First-principles data

| Formula | Symmetry | Case | Theory | Remark | Result |
|---|---|---|---|---|---|
| electron-impact dissociative attachment of CH2FO gas forming HCOF and H⁻ | - | parent molecule: fluoromethoxy radical | B2GP-PLYP-D3(BJ)//ωB97X-D3(BJ) | not checked against measurements | thermochemical threshold at 0 K -0.18 eV |
| gaseous SiHMe(OEt)2⁺ | - | doublet, cation of: diethoxy(methyl)silane (DEMS) | ωB97X-D3(BJ) | - | r(Si-H) (center to ligand) 1.476 Å; r(Si-C) (center to ligand) 2.134 Å; shortest centre–ligand Si–O bond distance 1.581 Å; center-to-ligand d_max(Si–O) 1.587 Å; C–Si–H valence angle 96 deg; smallest carbon–silicon–oxygen angle 102 deg |
| C | Fd-3m | Sb on C's site | r2SCAN with HSE06 band edges | a further charge may be stable; this method missed its lab check | highest thermodynamically stable charge state 1 e; lowest stable charge state 0.00 e |
| the reaction H2* + Br* → HBr* + H* on Si/Ti-terminated C54-TiSi2(131) (axes a < b < c) | - | - | optB88-vdW//rev-vdW-DF2 | the same calculation in rev-vdW-DF2 missed its lab check; DFT didn't follow the whole path; the top lies below the separated reactants or products | Ea relative to separately adsorbed reactants 1.74 eV |
| gas-phase insertion reaction of SiCl2 with MoF6 giving Mo(SiCl2F)F5 | - | - | r2SCAN-D4//ωB97X-D3(BJ) | the same calculation in ωB97M-V missed its lab check on transition metals' reaction enthalpies; a species has a lower, rearranged form | enthalpy of reaction at 298 K -175.0 kJ mol⁻¹ |
| Li2PdIn | F-43m | r2SCAN structure | r2SCAN with spin–orbit coupling | - | average carrier speed at the Fermi level 9.87 ×10⁵ m/s |
| reaction AlH(N(CH3)2)* → Al(N(CH3)2)* + H* on Al-terminated Al3Ti(110) | - | - | r2SCAN+rVV10//rev-vdW-DF2 | the same calculation in rev-vdW-DF2 missed its lab check | activation barrier relative to the adsorbed reactant 0.82 eV |
| aq. reaction producing SiF(CH3)3 + SiH3(NH2) from Si(CH3)3(NHSiH3) + HF | - | undissociated molecules at 1 mol/L in pure water, no explicit solvent | LC-ωPBE-D3(BJ)/SMD//B3LYP-D4 | checked against only a few measurements; the continuum hydrates HF too weakly | reaction free energy at 25 °C -78.2 kJ mol⁻¹ |
| an isolated pair of neutral F and Ru atoms | - | lowest electronic state found, relative to the separate atoms | scalar-relativistic MP2 | not checked against measurements | potential energy of interaction with the atoms 0.3 Å apart 3035.5 eV; potential energy of interaction with the atoms 0.35 Å apart 2066.4 eV; potential energy of interaction with the atoms 0.4 Å apart 1465.7 eV; potential energy of interaction with the atoms 0.45 Å apart 1070.8 eV; potential energy of interaction with the atoms 0.5 Å apart 790.2 eV; potential energy of interaction with the atoms 0.6 Å apart 425.3 eV |
| rutile-type TiO2 with 1 In and 1 V substituted on the Ti sublattice per 8-formula-unit cell | - | lowest arrangement found, stress-free, space group P1, the ideal rutile cell's axes a ≤ b | r2SCAN+rVV10 | not checked against measurements | lattice parameter along the a axis 4.635 Å; b-axis length 4.639 Å; cell length c 2.983 Å; volume per formula unit 32.06 Å3; largest absolute difference between a cell angle and 90° 0.4 deg |
| bare W(110) | - | reaction MoO2(acac)2 → MoO2(acac)* + acac* (MoO2(acac)2 = bis(acetylacetonato)dioxomolybdenum), 1.48 nm² cell, gas at 10 Pa | transition-state theory on optB88-vdW//r2SCAN+rVV10 | r2SCAN+rVV10 missed its lab check on sticking probabilities; a higher saddle may lie on the way; other bonds change too; the adsorbed molecule has a nearly broken bond; the product can fall back, so it assumes a further step that takes 1 s; with estimated vibrations | log10 of the net rate per site in s⁻¹ at 150 °C, ignoring competing reactions 3.5; log10 of the net rate per site in s⁻¹ at 250 °C, ignoring competing reactions 2.6; log10 of the net rate per site in s⁻¹ at 350 °C, ignoring competing reactions 1.9; log10 of the net rate per site in s⁻¹ at 450 °C, ignoring competing reactions 1.5 |
| a shorted capacitor of tetragonal (P4mm) PbTiO3 (001) between SrO-ended SrRuO3(001) electrodes | - | 17 cation planes thick, ending in TiO2, at -3% biaxial strain, cubic perovskite SrRuO3 strained to fit the film, abrupt single-domain model | TASK on r2SCAN+rVV10 geometries | not checked against measurements; sensitive to spin; carriers spilled into the film in r2SCAN+rVV10, so barriers and fields reflect a pinned band edge, not the interface | internal electric field along the film normal (positive along the polarization) -9.1 MV/cm |
| ferroelectric orthorhombic hafnium(IV) oxide | - | substitutional Si on the Hf site, charge +1, spin 1/2, about C1 symmetry, nucleus: O with 3 Hf at 2.00 to 2.22 Å, 2.84 Å from the atom with the most spin | r2SCAN on HSE06 geometries | the electron may be partly the host's own; in a test radical the isotropic part was over 25% off the all-electron value | ¹⁷O Fermi contact term -7.27 MHz; anisotropic ¹⁷O hyperfine coupling constant b (A∥ = a + 2b) -5.92 MHz |
| diamond cubic elemental silicon | Fd-3m | pair made of an interstitial O atom and Au on a lattice site, charge +1, Cs symmetry, atom: the defect's O, with 2 Si as neighbours | r2SCAN meta-GGA | - | largest wavenumber from the one-atom partial Hessian (rest of the lattice frozen) 965 1/cm; Einstein wavenumber along the intermediate principal axis (all other atoms fixed) 231 1/cm; Einstein wavenumber along the softest principal axis (all other atoms fixed) 157 1/cm |
| amorphous phase of InGaZnO4 (270 K/ps quench) | - | Zn atom (neighbours O at 1.79, 1.84 and 2.07 Å; nearest metal In at 2.94 Å; 2.11 Å from the defect) at an O vacancy (charge +2; the missing O was bonded to 1 In, 1 Ga and 1 Zn; nearest metals Zn at 2.1 Å, In at 2.5 Å, Ga at 3.0 Å, Ga at 3.1 Å and Ga at 3.5 Å) | HSE06 ΔSCF on r2SCAN geometries | not checked against measurements; a learned potential made the glass; without the cell's charged background, about 0.2 eV higher per unit of positive charge | Zn 2p XPS binding energy shift vs. the mean over Zn atoms in the defect-free film 0.93 eV |
| gas-phase protolysis MoOF4 + HN(CH3)2 → MoO(N(CH3)2)F3 + HF | - | - | ωB97X-D3(BJ) | - | length of the newly formed Mo–N bond in the first product 1.87 Å; Mayer bond order between the newly bonded Mo and N atoms in the first product 1.21; Hirshfeld stockholder charge on the first product's molybdenum atom 0.99 e; newly formed H–F bond distance in product 2 0.93 Å; second-product Mayer bond order for the newly created H–F bond 0.97 |
| bare (0001) β-Si3N4 | - | Si atom (in SiH3; bonded to 3 H, and to N of the surface) of reacted SiH4 (split into SiH3 (on N and Si) and H (on Si)), coverage 0.67 per nm² | HSE06 ΔSCF on r2SCAN+rVV10 geometries | its lab check passed, but had no case like this; the surface is metastable, as it has a lower form; other products may be lower | Si 2p3/2 core-level binding energy (CLBE, from the surface's pre-adsorption vacuum level, aligned to one measured peak) 107.61 eV; Si 2p3/2 core-level shift with respect to the substrate line 0.80 eV |
| a free-standing (-201) film of 2 cation layers cut from β (C2/m) Ga2O3 | - | indexed on a 12.2 × 3.0 × 5.8 Å cell, bare | r2SCAN+rVV10 | not checked against measurements; the film left that phase as it relaxed, and what it became depends on the search | avg. bond length (cation layer no. 1 from the higher-vacuum-level surface) 1.832 Å; avg. bond length (cation layer no. 2 from the higher-vacuum-level surface) 1.964 Å |
| Pca2₁ ZrO2 with 3.12% La on cation sites and 1.56% F on anion sites | - | stress-free, one quasi-random Zr31LaO63F cell | r2SCAN+rVV10 | - | cell volume per cation 34.31 Å3; mean polar displacement of the anions from their fluorite sites 0.284 Å |
| amorphous InGaZnO_x (In/Ga/Zn molar ratio 4/2/3) | - | Ga atom (neighbours O at 1.89, 1.91, 1.93, 1.98 and 2.08 Å; nearest metal Zn at 2.85 Å; 3.33 Å from the defect) at interstitial H (charge +1; as a hydroxyl; nearest metals Ga at 2.4 Å, Zn at 2.5 Å, In at 2.5 Å, Zn at 2.7 Å and In at 2.7 Å) | r2SCAN meta-GGA | such values missed their lab check; a learned potential made the glass | gallium-71 quadrupolar coupling C_Q -15.2 MHz; EFG asymmetry parameter η 0.62 |
| conversion of MoO2Cl2(g) + 2 SiCl4(g) + 7 H2(g) into MoSi2(s) + 10 HCl(g) + 2 H2O(g) | - | - | ωB97M(2) with measured sublimation enthalpies and rev-vdW-DF2's formation energy of the solid | the same calculation in ωB97M-V missed its lab check | ΔH_298K for the reaction 4.27 eV |
| porous organosilica glass (SiCOH) with Me/Si = 2/3 (simulation cell: Si27C18O45H54) | - | reaction Si-O + HCl → Si-Cl + H-O of one molecule with one Si-O bond, at one 1.61 Å bond picked as typical, with the attacked Si bonded to 4 O, and the leaving O to 2 Si at an angle of 149° to the bond, with the molecule beside it, before it reacts | r2SCAN+rVV10 | the glass is a bond-switching model | Bader charge on the attacked Si atom 3.27 e; net Bader charge on the departing O -1.65 e; Bader charge of the chlorine from the molecule -0.38 e; atoms-in-molecules (AIM) net charge of the transferred hydrogen 0.36 e |
| hydroxylated (-111) surface of monoclinic ZrO2, with 4.5 bridging OH groups per nm² | - | reaction Zr(NMe2)4 → Zr(NMe2)3* + NMe2* (Zr(NMe2)4 = tetrakis(dimethylamido)zirconium) at a full inhibitor layer of (dimethylamino)trimethylsilane (bound by SiMe3(NMe2) + H* → SiC3H9* + C2H7N; 3.0 per nm²), less one molecule per cell,, 1.33 nm² cell | r2SCAN+rVV10 | not checked against measurements; other bonds change too | reaction energy from the separated reactants to the adsorbed products -1.58 eV |
| two H trapped at one O vacancy in amorphous In–Ga–Zn–O with an In:Ga:Zn cation ratio of 5:1:6 | - | - | HSE06 (relaxed in HSE06) | a learned potential made the glass; not checked against measurements; a larger cell would probably lower r2SCAN's barrier at some sites | site-to-site variation (1σ) in the lowest single-hop activation barrier for 2 metal–H → metal–H + hydroxyl with net charge 0 0.22 eV; site-to-site standard deviation of the minimum single-hop activation energy for 2 M–H → H2 (q = 0) 0.19 eV |
| Ge–H bond oxidation in Ge(GeH3)F2-H (germanium cluster model) by aqueous peracetic acid (PAA) | - | 3 further explicit waters, etchant at 1 mol/L, one-step oxidation | ωB97M-V/C-PCM//B3LYP-D4 | this method missed its lab check; B3LYP-D4 and ωB97M-V disagree, so the saddle may be misplaced; probably too high, as this functional overestimates saddles with a long O-O bond; ωB97M-V's barriers for Ge and SiGe are far above those from measured etch rates | Δ‡G at 25 °C (greatest increase from the reactants or any preceding local minimum) 142.9 kJ mol⁻¹; log10 of the reaction rate per bond in 1/s from the Eyring equation at 25 °C with 1 M etchant -12.2 |
| the gas-phase reaction MoO2Br2 + SiH(OSiH3)3 → Mo(OSi(OSiH3)3)(OH)Br2 | - | second reactant: a molecular model of a hydride; surface modeled: silica | transition-state theory with Eckart tunneling on r2SCAN-D4//ωB97X-D3(BJ) | not checked against measurements; needs a change of spin, so may be far slower | log10 of the high-pressure-limit rate constant (cm³ molecule⁻¹ s⁻¹) for the singlet pathway at 100 °C -37.4; log10 of the high-pressure-limit rate constant (cm³ molecule⁻¹ s⁻¹) for the singlet pathway at 200 °C -32.9; log10 of the high-pressure-limit rate constant (cm³ molecule⁻¹ s⁻¹) for the singlet pathway at 300 °C -30.0; log10 of the high-pressure-limit rate constant (cm³ molecule⁻¹ s⁻¹) for the singlet pathway at 400 °C -27.9 |
| reaction [Cr(H2O)6]³⁺ + NH2OH ⇌ [Cr(NH2OH)(H2O)5]³⁺ + H2O in aqueous solution | - | ligand, in any protonation state: hydroxylamine | ωB97M-V/SMD//B3LYP-D4 with no outer waters | this method missed its lab check; the method's mean absolute error on like measurements is 8.1 log units | log10 K_assoc at T = 25 °C 6.8; ΔrG⦵(25 °C) -38.9 kJ mol⁻¹ |
| gas-phase DI channel e⁻ + MoOS → 2e⁻ + MoS⁺ + O | - | - | CCSD(T)//ωB97X-D3(BJ) | not checked against measurements; some of this molecule's thresholds have a large triples correction; spin-contaminated | thermochemical threshold at 0 K 13.68 eV |
| appearance of Cl⁺ from gaseous RhOCl2 under electron impact (co-products: RhOCl + 2 e⁻) | - | - | PBE0-D3(BJ)//ωB97X-D3(BJ) | not checked against measurements | thermochemical threshold at 0 K 15.84 eV |
| gas-phase formation of Al(NH2NH)(CH3)2 and CH4 from Al(CH3)3 and N2H4 by protonolysis | - | - | PW6B95-D3(BJ)//ωB97X-D3(BJ) | - | enthalpy of reaction at 298 K -105.8 kJ mol⁻¹ |
| H-covered InN(0001)-2×2 with N adatoms | - | reaction H* + H* → H2(g) (recombinative desorption) at an adatom and the nearest rest atom (N-H and In-H), 1.30 nm² cell | RPBE//r2SCAN+rVV10 | not checked against measurements | reaction energy ΔE before by-product desorption, products adsorbed 2.16 eV |
| amorphous-phase In2O3 | - | O atom (bonded to 4 In at 2.11 to 2.30 Å) (the higher in coupling of 2 such), defect-free, quenched sample 3 | r2SCAN meta-GGA | such values missed their lab check; a learned potential made the glass | electric quadrupole coupling constant C_Q of the O-17 nucleus 2.28 MHz; EFG asymmetry parameter η 0.23 |